Calculated properties

Formula; System; Theory; Remark; Weakening of adsorption relative to the clean surface (positive if weaker) [eV]
SiH3N(CH3)2 adsorbed on Si-terminated CoSi2(111) precovered with 1.3 iPr-amd per nm²; 1.49 nm² cell, iPr-amd: N,N'-diisopropylacetamidinate; optB88-vdW//rev-vdW-DF2; "the same calculation in rev-vdW-DF2 missed its lab check on clean surfaces; it may split as it lands; the clean surface's cell may differ in width"; 0.68